amorphous SiO2 surface bearing 4.1 OH groups per nm², reaction [C4H7O2]* + MoO2Cl2 → Cl* + [C4H7O2]MoO2Cl at a full inhibitor layer of butanoic acid (bound by nPrCOOH + OH* → C4H7O2* + H2O; 3.4 per nm²), in-plane cell area 1.45 nm² by r2SCAN+rVV10 (remark: one patch of a glass that a learned potential made; the slab has a lower form) -> r‡(Mo–O) for the reacting atoms 2.38 Å, r‡(Cl–Si) for the reacting atoms 2.31 Å, r‡(Mo–Cl) for the reacting atoms 2.58 Å, r‡(O–Si) for the reacting atoms 2.33 Å